First-principles data

HISS predicts that interstitial H near the interface of nitrided SiO2 on Si(110) (9.4 Å into the Si from interface 1, bonded to 2 Si at charge +1, bonded to 1 Si at charge -1) (remark: one site in one model; a metastable level in HSE06; its depth differs with its charge; the same calculation in HSE06 missed its lab check) has a trap energy ET − EV for the 0/-1 transition, referenced to the Si valence band of 0.98 eV.